gas-phase dissociative electron attachment e⁻ + CoCp(CO)(NMe3) → Co(CO)(NMe3) + Cp⁻ by PBE0-D3(BJ)//ωB97X-D3(BJ) (remark: not checked against measurements; a ground state's spin is unsure) => thermochemical reaction threshold ΔE(0 K) 1.16 eV
gas-phase dissociative ionization e⁻ + ScEt3 → ScEt2⁺ (rearranged) + C2H5 + 2 e⁻ by CCSD(T)//ωB97X-D3(BJ) (remark: not checked against measurements) => thermochemical reaction threshold ΔE(0 K) 8.32 eV
gas-phase ion-pair formation e⁻ + SnCl3(SMe) → SnCl3⁻ + SMe⁺ (rearranged) + e⁻ by B2GP-PLYP-D3(BJ)//ωB97X-D3(BJ) (remark: not checked against measurements) => thermochemical reaction threshold ΔE(0 K) 6.52 eV
gas-phase dissociative ionization e⁻ + TeH(NHtBu) → Te(NHtBu)⁺ + H + 2 e⁻ by B2GP-PLYP-D3(BJ)//ωB97X-D3(BJ) (remark: not checked against measurements; a ground state's spin is unsure) => thermochemical reaction threshold ΔE(0 K) 9.86 eV
the gas-phase dissociative electron attachment e⁻ + MgCp(CF3) → Mg(CF3)⁻ + Cp by r²SCAN-D4//ωB97X-D3(BJ) (remark: not checked against measurements) => thermochemical reaction threshold ΔE(0 K) 2.07 eV
gas-phase dissociative electron attachment e⁻ + LaCl2(NHtBu) → LaCl2⁻ + NHtBu by ωB97M-V//ωB97X-D3(BJ) (remark: not checked against measurements) => thermochemical reaction threshold ΔE(0 K) 2.81 eV
gas-phase dissociative electron attachment e⁻ + TiCl4(thf) → TiCl3(thf)⁻ + Cl, thf: tetrahydrofuran by r²SCAN-D4//ωB97X-D3(BJ) (remark: not checked against measurements) => thermochemical reaction threshold ΔE(0 K) 2.41 eV
gas-phase ion-pair formation e⁻ + TaCl2(NMe2) → TaCl2⁻ + NMe2⁺ (rearranged) + e⁻ by PBE0-D3(BJ)//ωB97X-D3(BJ) (remark: not checked against measurements; a ground state's spin is unsure) => thermochemical reaction threshold ΔE(0 K) 8.42 eV
gas-phase dissociative electron attachment e⁻ + MgCp(SiMe3) → MgCp + SiMe3⁻ by PBE0-D3(BJ)//ωB97X-D3(BJ) (remark: not checked against measurements) => thermochemical reaction threshold ΔE(0 K) 1.64 eV
gas-phase dissociative electron attachment e⁻ + V(vinyl)4 → V(vinyl)3 + C2H3⁻ by PBE0-D3(BJ)//ωB97X-D3(BJ) (remark: not checked against measurements) => thermochemical reaction threshold ΔE(0 K) 1.64 eV
the gas-phase dissociative ionization e⁻ + RhCp(vtms) → Rh(vtms)⁺ (rearranged) + Cp + 2 e⁻, vtms: vinyltrimethylsilane by PBE0-D3(BJ)//ωB97X-D3(BJ) (remark: not checked against measurements) => thermochemical reaction threshold ΔE(0 K) 9.78 eV
gas-phase dipolar dissociation e⁻ + FeH(CO)3 → FeH(CO)2⁻ + CO⁺ + e⁻ by CCSD(T)//ωB97X-D3(BJ) (remark: not checked against measurements; some of this molecule's thresholds have a large triples correction) => thermochemical reaction threshold ΔE(0 K) 13.99 eV
gas-phase dissociative electron attachment e⁻ + Sb(NEtMe)2(OH) → Sb(NEtMe)(OH) + NEtMe⁻ by ωB97M-V//ωB97X-D3(BJ) (remark: not checked against measurements) => thermochemical reaction threshold ΔE(0 K) 1.84 eV
gas-phase dissociative ionization e⁻ + Sn(OEt)4 → Sn(OEt)3 + OEt⁺ (rearranged) + 2 e⁻ by B2GP-PLYP-D3(BJ)//ωB97X-D3(BJ) (remark: not checked against measurements) => thermochemical reaction threshold ΔE(0 K) 9.52 eV
gas-phase ion-pair formation e⁻ + B(iPr)3 → B(iPr)2⁺ + iPr⁻ + e⁻ by r²SCAN-D4//ωB97X-D3(BJ) (remark: not checked against measurements) => thermochemical reaction threshold ΔE(0 K) 9.88 eV
gas-phase ion-pair formation e⁻ + Co(acac)(C4H6) → Co(acac)⁻ + 1,3-C4H6⁺ + e⁻, acac: acetylacetonato, ligand: butadiene by PBE0-D3(BJ)//ωB97X-D3(BJ) (remark: not checked against measurements) => thermochemical reaction threshold ΔE(0 K) 10.31 eV